the gas-phase silylation Ti(CH3CH(CH3)O)4 + SiH4 → Ti(CH3CH(CH3)O)3(SiH3) + CH3CH(CH3)OH by ωB97X-D3(BJ) => singlet TS entropy relative to isolated reactants (T = 298 K, p = 1 bar) -145.9 J/(mol K), ZPE(TS) − ΣZPE(isolated reactants) for the singlet path -2.2 kJ mol⁻¹
gaseous Te(SiMe3)Cl, name: chloro(trimethylsilyl)tellurium by binary-encounter-Bethe (BEB) theory on G0W0 levels//ωB97X-D3(BJ) (remark: not checked against measurements) => energy of the electron-impact ionisation cross-section maximum 62 eV
iridium(111) carrying a quarter monolayer of oxygen in fcc hollows, (2×2), band of the skeletal bend at C bonded to three C and Pt (the higher in wavenumber of 2 such; 2 modes per cell) at the reacting site after the step Pt(MeCp)Me3 → C9H15Pt* + H* (Pt(MeCp)Me3 dissociates at a C-H bond of the ring's methyl), 1.0 nm² supercell by GGA-PBEsol (remark: not checked against measurements; the product may have lower forms) => IR band intensity per simulation cell (electric field along the surface normal) 4.5 km/mol
reactant complex of the gas-phase protolysis Pt(CH3O)(MeCp)(CH3)2 + CH3OH → Pt(CH3O)2(MeCp)(CH3) + CH4, singlet state by ωB97X-D3(BJ) => Pt–C distance (bond broken in the reaction) 2.05 Å, platinum-carbon bond order from Mayer analysis for the bond that the reaction breaks 0.94, H–O distance (bond broken in the reaction) 0.99 Å, hydrogen-oxygen bond order from Mayer analysis for the bond that the reaction breaks 0.89, Pt-O bond distance (bond that forms during the reaction) 3.45 Å, MBO(Pt–O) for the bond formed during the reaction 0.06
La2O3(0001) (hexagonal phase, clean surface), F atom (bonded to 3 La of the surface; F-surface La 2.36 to 2.98 Å) of reacted XeF2 (split into Xe (on La) and 2 × F (on La)), adsorption density 0.83 nm⁻² by PBEsol ΔSCF on r2SCAN+rVV10 geometries (remark: its lab check passed, but had no case like this; other products may be lower; a little less sure, as it converged slowly) => F 1s binding energy (referenced to the vacuum level of the adsorbate-free surface, calibrated to one measured line) 688.24 eV
amorphous HfO2 with a surface fluorine density of 6.7 nm⁻², O atom (bonded to H and C, and to Hf of the surface; donating an H bond to F) of intact adsorbed iPrOH, adsorption density 0.84 nm⁻² by r2SCAN+rVV10 (remark: one small patch, and a learned potential made the glass; the surface is metastable, as it has a lower form; a bond of the surface opens) => O–H bond length 0.98 Å, O–C bond length 1.47 Å, O–Hf bond length to the surface 2.19 Å, H···A contact length of the donated hydrogen bond (A = F) 1.67 Å, z coordinate relative to the highest non-hydrogen atom of the slab without adsorbate -0.7 Å
IrO2 (#136), rutile-type, [110] uniaxial tension, all other stress components relaxed by RPBE => Cauchy stress at 1% tensile strain 3.86 GPa, Cauchy stress at 2.5% tensile strain 9.10 GPa, Cauchy stress at 5% tensile strain 16.5 GPa, Cauchy stress at 7.5% tensile strain 22.3 GPa, Cauchy stress at 10% tensile strain 26.4 GPa, Cauchy stress at 12.5% tensile strain 28.3 GPa
amorphous indium gallium oxide with an atomic In:Ga ratio of 3:1, O atom (bonded to 4 In at 2.13 to 2.24 Å), melt-quench model no. 7, without defects by HSE06 on r2SCAN geometries (remark: such values missed their lab check; a learned potential made the glass) => NQCC C_Q for ¹⁷O 2.89 MHz
B3 AlP, vacancy on P's site, net charge +1 e by HSE06 (partly with r2SCAN force constants) + T-matrix (remark: not checked against measurements; the defect's scattering is probably a little low; a charged defect's resonance can depend on the cell's size; a lower structure may have been missed; this charge state may not be the stable one; rough, as an atom is too loosely held to be harmonic) => frequency of the lowest phonon-scattering resonance, sharp or broad, determined from scattering phase shifts 1.7 THz
Ta(110) (clean surface), ordered monolayer of the amine C4H11N (R-NH2 → RNH2*, R = butyl), 4.35 molecules per square nanometre, with 1 in the computational cell by r2SCAN+rVV10 on rev-vdW-DF2 geometries (remark: not checked against measurements) => ΔE_rxn per molecule (vs uncoated surface + gas, negative if favourable) -1.35 eV, bare-surface work function Φ0 5.01 eV
hydroxylated (-111) surface of monoclinic ZrO2 with 4.5 bridging OH groups per nm², Cl atom (bonded to Zr of the surface; one of 2 alike) of reacted PCl3 (split into ClP (on O) and 2 × Cl (on Zr)), adsorption density 0.75 nm⁻² by PBEsol ΔSCF on r2SCAN+rVV10 geometries (remark: not checked against measurements; other products may be lower) => Cl 2p3/2 binding energy shift relative to Cl bonded to P in gas-phase PCl3 -4.17 eV
hydroxylated wurtzite ZnO(0001), with 5.6 bridging OH per nm², ordered monolayer of the aminosilane C22H49NSi (O-H* + R-SiMe2(NMe2) → O-SiMe2R* + HNMe2, R = octadecyl), 2.22 molecules per nm², 2 per cell by BEEF-vdW on rev-vdW-DF2 geometries (remark: not checked against measurements; the polar slab has an unscreened field) => ΔE_rxn per molecule (vs uncoated surface + gas, negative if favourable) -1.85 eV
N2_ad on the Si-terminated (112) facet of tetragonal WSi2 in the presence of 14.5 preadsorbed silicon atoms per nm², 1.24 nm² surface supercell by r2SCAN+rVV10//rev-vdW-DF2 (remark: the same calculation in rev-vdW-DF2 missed its lab check on clean surfaces; the surface itself rearranges; the layer rearranges into a lower form than its reference; an adsorbed state may be short-lived; the search may have missed a lower arrangement of the layer) => adsorption energy E_ads (negative = bound) -0.35 eV, shift in adsorption energy vs. the clean surface (positive if weaker) -0.22 eV
O3* dissociation to O2* and O* on Rh(211) with 1.7 preadsorbed methylcyclopentadienyl groups per nm², 1.78 nm² surface supercell by r2SCAN+rVV10//rev-vdW-DF2 (remark: the same calculation in rev-vdW-DF2 missed its lab check on clean surfaces' barriers; the layer rearranges into a lower form than its reference; it may split as it lands; the layer has a lower arrangement that the search missed; no saddle was found on the path; the slab's lower magnetic state isn't used) => ΔE from the separately adsorbed products to the top of the proposed path 2.96 eV
β-Si3N4(0001) functionalized with 6.0 OH and 6.0 NH per square nanometer, reaction O-H* + WF6 → O-WF5* + HF (first ligand exchange), 1.50 nm² surface cell by HSE06-D3(BJ)//r2SCAN+rVV10 (remark: not checked against measurements; includes a rearrangement of the surface; other bonds change too) => E(pre-reaction complex) − E(surface) − E(gas-phase reactant) -0.57 eV
transition state of the gas-phase oxidative addition Ir(EtCp)(CO) + SiH4 → IrH(EtCp)(SiH3)(CO), on the S = 1 surface by ωB97X-D3(BJ) => modulus of the imaginary frequency ω‡ 140 1/cm, Hirshfeld charge of the first reactant fragment 0.05 e, α minus β electron population on the first reactant's atoms 1.80
4H-SiC (#186), Cl-on-C substitution complexed with a Ti-on-Si substitution, 4H polytype, charge 0, spin 1/2, on the quasi-cubic site of C and the quasi-cubic site of Si, about Cs symmetry, nucleus: Si with 3 C at 1.82 to 1.84 Å and 1 Cl at 2.24 Å, 3.84 Å from the atom with the most spin, mean of 2 alike by HSE (remark: the ground state is unsure; the isotropic part lacks core polarization) => Fermi-contact hyperfine coupling a for silicon-29 -10.3 MHz, axial component b of the ²⁹Si hyperfine tensor (A∥ = a + 2b) -1.11 MHz
one Rh atom filling a single Si vacancy 5.1 Å beneath the Si/Ti-terminated (0001) facet of Ti5Si3 by r2SCAN+rVV10 on rescaled rev-vdW-DF2 geometries (remark: the same calculation in rev-vdW-DF2 missed its lab check on pure metals; the slab may have a lower magnetic state) => ΔE_sub (Rh from Rh(s), Si to Si(s)) 1.20 eV
corundum (Al2O3), Cl-on-O substitution complexed with a F-on-O substitution, charge -2, atom: Al with 1 F at 1.78 Å, 2 O at 1.94 to 2.07 Å, 1 Al at 2.31 Å and 1 Cl at 2.48 Å, part of the defect by r²SCAN (remark: leaves out electrons in basins with no nucleus) => net Bader charge on Al in the ground state 2.11 e, Al Bader charge variation ΔQ with respect to the perfect lattice -0.40 e
gaseous WO(NH2), name: amidooxotungsten by G0W0@ωB97X-D3(BJ)//ωB97X-D3(BJ) (remark: not checked against measurements) => IE of occupied level 1, numbered from the top with degenerate levels merged 8.2 eV, IE of occupied level 2, numbered from the top with degenerate levels merged 8.3 eV, IE of occupied level 3, numbered from the top with degenerate levels merged 8.9 eV, IE of occupied level 4, numbered from the top with degenerate levels merged 10.7 eV, IE of occupied level 5, numbered from the top with degenerate levels merged 11.0 eV, IE of occupied level 6, numbered from the top with degenerate levels merged 11.7 eV
diamond-cubic Ge (Fd-3m), Pt on Ge's site, at the measured lattice, charge +1, spin 1/2, about C3v symmetry, nucleus: Ge with 4 Ge at 2.44 to 2.46 Å, 4.05 Å from the atom with the most spin, mean of 3 alike by DD-PBE0 on HSE06 geometries (remark: sensitive to the k-mesh; rough, as it's sensitive to the k-mesh; the isotropic part lacks core polarization) => a_iso(⁷³Ge) -21.1 MHz, ⁷³Ge anisotropic hf coupling A_aniso (A∥ = A_iso + 2A_aniso) -1.72 MHz
reaction Si3H8* → SiH3SiHSiH3* + H* on Ni-terminated δ-Ni2Si(100) (axes b < a < c) precovered with 2.9 CH2CHCH2 per nm², 1.05 nm² surface supercell by optB88-vdW//rev-vdW-DF2 (remark: the same calculation in rev-vdW-DF2 missed its lab check on clean surfaces' barriers; the layer rearranges into a higher form than its reference, and a lower one may exist; an adsorbate has partly split; an adsorbed state may be short-lived) => reverse reaction barrier with respect to separately adsorbed products 0.33 eV
reaction C2* → 2 C* on Al/Co-terminated CoAl(110) precovered with 6.6 AlCl per nm², 0.91 nm² surface supercell by r2SCAN+rVV10//rev-vdW-DF2 (remark: not checked against measurements; the slab's lower magnetic state isn't used) => reaction energy at infinite separation of the adsorbed species -0.23 eV
reaction Ru(cymene)(chd)* + O* → Ru(cymene)* + cyclo[CH(O)CH2CH2CHCHCH]* on Ru(10-15) precovered with 5.9 O per nm², 1.69 nm² cell, chd: 1,3-cyclohexadiene, cymene: p-cymene by harmonic transition-state theory on optB88-vdW//rev-vdW-DF2 (remark: the same calculation in rev-vdW-DF2 missed its lab check on clean surfaces' barriers; the layer rearranges into a higher form than its reference, and a lower one may exist; an adsorbate's ring lies on the surface, and has nearly left its metal; an adsorbed state may be short-lived; it may split as it lands; the barrier may be far too high, as the path may not begin at the reactant's lowest pose; the search may have missed a lower arrangement of the layer; a lower path, on which other bonds change too, may exist; an earlier saddle may be higher; may be too fast, as any rise to the separated fragments isn't counted) => log10 of the forward rate constant in s⁻¹ at 200 °C, per site at unit coverages -4.6, log10 of the forward rate constant in s⁻¹ at 300 °C, per site at unit coverages -1.2, log10 of the forward rate constant in s⁻¹ at 400 °C, per site at unit coverages 1.3
HfSiO4 (#141), B-on-Si substitution complexed with a P-on-Si substitution, most stable configuration of each charge state by HSEsol (remark: the pair may not be bound; not checked against measurements) => P_min (q = -2, EF at VBM), lowest principal value of the elastic dipole tensor Pij (P > 0 for expansion) -3.7 eV, intermediate principal double-force moment of the defect (elastic dipole, positive = expansive), charge -2, Fermi level at the top of the valence band -2.5 eV, P1 in the -2 charge state for EF = Ev (elastic dipole principal values ordered P1 ≥ P2 ≥ P3, positive for dilatation of the crystal) 1.0 eV
SiO2 (amorphous, free surface OH: 1.4 nm⁻²), etch step (*O)Si(OH)3 + H2O(g) + H2O(g) → *OH + H2O(g) + Si(OH)4(g) (H2O breaking the last Si-O back bond, with a second H2O as the proton's relay; once the site has reacted with 2 H2O), initial d(Si-O) = 1.62, 1.62, 1.63, 1.64 Å at the reacting Si, 1.64 Å bond broken, cell area 1.45 nm² by HSE06-D3(BJ)//r2SCAN+rVV10 (remark: one patch of a glass that a learned potential made; one site of one small amorphous model; the surface is metastable, as it has a lower form) => lowest unoccupied energy level of the slab relative to vacuum after the reaction step and removal of any gaseous product -1.60 eV
amorphous In-Ga-Zn oxide (In:Ga:Zn = 1:3:2), Ga atom (with a share of the trapped electrons; neighbours O at 1.88, 1.88 and 1.90 Å; nearest metal Zn at 2.49 Å; 1.61 Å from the defect) at an O vacancy with one H 3.6 Å away (charge -1; as H on metal; the missing O was bonded to 1 Ga and 3 Zn; the metals nearest to the vacant site are Zn at 1.2 Å, Ga at 1.6 Å, Zn at 2.4 Å, Ga at 3.0 Å and Ga at 3.5 Å) by LAK ΔSCF on r2SCAN geometries (remark: not checked against measurements; a learned potential made the glass; metals trap two of the electrons, and in HSE06 such forms are almost never as stable as charge +1; without the cell's charged background, about 0.2 eV higher per unit of positive charge) => Ga 2p BE shift vs. mean Ga BE of the defect-free film -0.71 eV
gaseous Hf(iPr-amd)2Cl2, from the crystal with space group P21/c, 8 formula units per primitive cell, hypothetical packing copied from the Zr analogue by rev-vdW-DF2 => permanent dipole moment 5.80 D, ⟨Hf–Cl⟩ 2.398 Å, ⟨Hf–N⟩ 2.208 Å
hexagonal GeO2, N-on-O substitution complexed with an Y-on-Ge substitution, charge +1, spin 1/2, about C1 symmetry, nucleus: Y with 5 O at 2.05 to 2.81 Å and 1 N at 2.37 Å, part of the defect, 2.37 Å from the atom with the most spin by DD-PBE0 on HSE06 geometries (remark: a lower, rearranged state exists; the isotropic part lacks core polarization) => isotropic part of the ⁸⁹Y hyperfine tensor 7.28 MHz, ⁸⁹Y uniaxial hyperfine constant (A∥ − a_iso)/2 -0.83 MHz
GeSe2 in non-crystalline form, one NH3 molecule by PBE0-D3(BJ) on r2SCAN+rVV10 geometries (remark: not checked against measurements; a learned potential made the glass; in some cells counted from a lower form of the glass) => binding energy at the deepest site in the host (free gas as zero, negative if bound, median across 5 cells) -0.72 eV
GaN(10-10), with one F on each top Ga and one H on each top N, O atom (in Cl2MoO2; bonded to Mo) of reacted MoO2Cl2 (turned into Cl2FMoO2 (with F from the slab, on F and Ga)), coverage 1.01 per nm² by r2SCAN ΔSCF on r2SCAN+rVV10 geometries (remark: its lab check passed, but had no case like this; other products may be lower) => O 1s binding energy (referenced to the vacuum level of the adsorbate-free surface, calibrated to one measured line) 537.57 eV
MFM capacitor at V = 0 (film: Pca21 Hf0.5Zr0.5O2 (001), both electrodes: MoN (0001) with Mo termination), monodomain ordered-alloy ferroelectric 8 cation layers thick, NiAs-type MoN constrained to its in-plane lattice, abrupt interfaces, polarization with respect to Fm-3m fluorite by spin-polarized r2SCAN+rVV10 on geometries relaxed without spin (remark: the same calculation in r2SCAN+rVV10 missed its lab check; the electrode is strained by up to 8.1%; includes any change in the interface's bonding) => change in electron barrier height on polarisation reversal (pointing away from the electrode minus towards it) -0.88 eV